First-principles data

adsorbed SiCl4 on the mixed Ru/Si-terminated (110) surface of CsCl-type RuSi with a precoverage of 12.3 O atoms per nm², 0.97 nm² of surface per periodic cell by rev-vdW-DF2 (remark: this method missed its lab check on clean surfaces; the surface itself rearranges; the layer rearranges into a lower form than its reference; an adsorbed state may be short-lived; the layer has a lower arrangement that the search missed; the search may have missed a lower arrangement of the layer; may include a further rebuilding of the surface) -> adsorption energy (negative if bound) -0.46 eV, change in adsorption energy from the clean surface (positive if weaker) -0.04 eV
AlCpCl2 adsorbed on Al-terminated D023-ZrAl3(110) by r2SCAN+rVV10//rev-vdW-DF2 (remark: the same calculation in rev-vdW-DF2 missed its lab check) -> adsorption energy (negative if bound) -2.31 eV, formation energy (against Al(s), CH4(g), HCl(g) and H2(g)) 1.90 eV
Rh(CH2CHCH2)(CO)2* on H-precovered Rh(111), 9.9 H nm⁻², 1.01 nm² of surface per periodic cell by optB88-vdW//rev-vdW-DF2 (remark: the same calculation in rev-vdW-DF2 missed its lab check on clean surfaces) -> adsorption energy (negative if bound) -3.04 eV, change in adsorption energy from the clean surface (positive if weaker) 0.22 eV
SiHCl3 adsorbed on Si-terminated tetragonal MoSi2(112) precovered with 14.5 F per nm², 1.24 nm² cell by optB88-vdW//rev-vdW-DF2 (remark: the same calculation in rev-vdW-DF2 missed its lab check on clean surfaces; the surface itself rearranges; the layer has a lower arrangement that the search missed; may include a further rebuilding of the surface) -> adsorption energy (negative if bound) -0.56 eV, change in adsorption energy from the clean surface (positive if weaker) -0.06 eV
CH4 adsorbed on Si-terminated NiSi2(111) precovered with 5.2 CH3 per nm², 1.15 nm² cell by optB88-vdW//rev-vdW-DF2 (remark: the same calculation in rev-vdW-DF2 missed its lab check on clean surfaces) -> adsorption energy (negative if bound) -0.21 eV, change in adsorption energy from the clean surface (positive if weaker) -0.06 eV
atomic I adsorbed on Si-terminated NbSi2(10-12) precovered with 13.7 Si per nm², 1.53 nm² cell by rev-vdW-DF2 (remark: this method missed its lab check on clean surfaces; the surface itself rearranges; the layer has a lower arrangement that the search missed) -> adsorption energy (negative if bound) -2.63 eV, change in adsorption energy from the clean surface (positive if weaker) 0.19 eV
SiCl2 adsorbed on the Si-terminated Mo3Si(110) surface pre-covered by 8.9 C nm⁻², 1.35 nm² of surface per periodic cell by rev-vdW-DF2 (remark: this method missed its lab check on clean surfaces; the surface itself rearranges; an adsorbed state may be short-lived; may include a further rebuilding of the surface) -> adsorption energy (negative if bound) -2.01 eV, change in adsorption energy from the clean surface (positive if weaker) 0.37 eV
CH3CH(CH3)OH adsorbed on Ru(0001) precovered with 5.9 Cl per nm², 1.02 nm² cell by r2SCAN+rVV10//rev-vdW-DF2 (remark: the same calculation in rev-vdW-DF2 missed its lab check on clean surfaces) -> adsorption energy (negative if bound) -1.18 eV, change in adsorption energy from the clean surface (positive if weaker) -0.08 eV
adsorbed O3 on bare Au(111), molecularly adsorbed at 0.86 per nm² by vdW-DF2 (remark: the same calculation in r2SCAN+rVV10 missed its lab check; the real surface's reconstruction is left out) -> adsorption energy (negative if bound) -1.28 eV
Al(CH3)3 on the Al/Sc-terminated (111) facet of Al3Sc after preadsorption of 3.0 Cp rings per nm², 2.03 nm² of surface per periodic cell by rev-vdW-DF2 (remark: this method missed its lab check on clean surfaces; the surface itself rearranges; may include a further rebuilding of the surface) -> adsorption energy (negative if bound) -0.55 eV
BCl3 on a Si(100)-(2×1) slab whose dimer atoms each carry one Br, molecularly adsorbed at 0.85 per nm² by r2SCAN+rVV10 (remark: not checked against measurements) -> adsorption energy (negative if bound) -0.28 eV
RhCl3* on Si-terminated RhSi(011) (MnP prototype, b < a < c) at a preadsorbed Cl coverage of 7.6 nm⁻², 1.58 nm² of surface per periodic cell by r2SCAN+rVV10//rev-vdW-DF2 (remark: the same calculation in rev-vdW-DF2 missed its lab check on clean surfaces; the layer rearranges into a higher form than its reference, and a lower one may exist; an adsorbed state may be short-lived) -> adsorption energy (negative if bound) -2.75 eV